Simulation summary

A sheet of As (+2% uniaxial strain in its plane, at right angles to a shortest lattice vector) was studied in revTPSS, where its ionization energy equals 4.51 eV.
Within DFT (PBEsol), a sheet of HfNBr is found to have an ionization energy of 6.07 eV.
A 2D sheet of dibismuth tritelluride was studied in PBE+D3(BJ), where its ionization energy equals 5.37 eV.
A 2D sheet of ZrTiSnSe$_{6}$ (biaxially strained in plane by +1.2%) was studied in DFT (PBEsol), where its ionization energy equals 5.69 eV.
A sheet of MoSeTe was studied in AM05 (remark: doubtful), where its ionization energy equals 4.84 eV.
Within BLYP, a 2D sheet of Zr$_{2}$S$_{2}$SeTe (biaxially strained in plane by +1.5%) is found to have an ionization energy of 4.93 eV.
Within DFT (PBE), a 2D sheet of SnGeSeTe (remark: doubtful) is found to have an ionization energy of 3.88 eV.
A sheet of Hf3S5Se (+1.5% biaxial strain in its plane) was studied in RPBE, where its ionization energy equals 6.36 eV.
A 2D sheet of Bi$_{4}$S$_{3}$Se$_{3}$ was studied in DFT (LDA), where its ionization energy equals 6.33 eV.
A 2D form of GeBiSbTe₄ was studied in DFT (r2SCAN) (remark: doubtful), where its ionization energy equals 4.66 eV.
A 2D sheet of BiSbS$_{3}$ was studied in TPSS, where its ionization energy equals 5.84 eV.
A sheet of MoWS4 (+3% biaxial strain in its plane) was studied in hybrid DFT (HSE06), where its ionization energy equals 6.11 eV.
Within r2SCAN+D4, a 2D sheet of TlGaSSe (remark: doubtful) is found to have an ionization energy of 5.17 eV.
Within SCAN, a sheet of BiSb3Te6 is found to have an ionization energy of 5.14 eV.
A 2D sheet of VSeTe (biaxially strained in plane by +1%) was studied in DFT (r2SCAN), where its ionization energy equals 5.53 eV.
Within DFT (PBE), a 2D sheet of BiSbTe$_{3}$ is found to have an ionization energy of 5.11 eV.
Within DFT (PBEsol), a 2D sheet of Sn$_{3}$GeSSe$_{7}$ (biaxially strained in plane by +1%) (remark: doubtful) is found to have an ionization energy of 6.01 eV.
A 2D sheet of Ti$_{2}$S$_{3}$Se (uniaxially strained by +1% along a shortest lattice vector) was studied in revPBE, where its ionization energy equals 6.16 eV.
Within DFT (LDA), a sheet of In4Te2SeS (-1.5% uniaxial strain along a shortest lattice vector) (remark: doubtful) is found to have an ionization energy of 5.40 eV.
A 2D sheet of Bi$_{5}$SbSeTe$_{8}$ (uniaxially strained by +1.5% along a shortest lattice vector) was studied in DFT (LDA), where its ionization energy equals 5.48 eV.
Within hybrid DFT (HSE06), a 2D sheet of BiSbSeTe$_{2}$ (remark: doubtful) is found to have an ionization energy of 5.50 eV.
Within SCAN, a sheet of Bi2S3 is found to have an ionization energy of 6.15 eV.
Within DFT (r2SCAN), a 2D sheet of indium(II) selenide is found to have an ionization energy of 6.24 eV.
A 2D sheet of Ge$_{2}$SSe was studied in hybrid DFT (HSE06), where its ionization energy equals 4.40 eV.
A sheet of In2TeSe was studied in rev-vdW-DF2 (remark: doubtful), where its ionization energy equals 5.82 eV.
A sheet of SnBiSbTe4 was studied in PBE0@PBE, where its ionization energy equals 5.47 eV.
A 2D sheet of Sn$_{2}$SSe$_{3}$ was studied in DFT (PBEsol) (remark: doubtful), where its ionization energy equals 6.11 eV.
A 2D sheet of HfZr$_{2}$S$_{6}$ (+0.75% in-plane uniaxial strain perpendicular to the shortest lattice vector) was studied in DFT (PBEsol), where its ionization energy equals 6.34 eV.
A sheet of Ga2SeS was studied in WC (remark: doubtful), where its ionization energy equals 6.19 eV.
A 2D sheet of lead monoselenide was studied in HSE06@PBE, where its ionization energy equals 4.60 eV.
Within DFT (PBE), a 2D sheet of ZrPtS$_{4}$ is found to have an ionization energy of 6.09 eV.
A 2D sheet of GeBiSbS$_{4}$ was studied in MS2 (remark: doubtful), where its ionization energy equals 5.23 eV.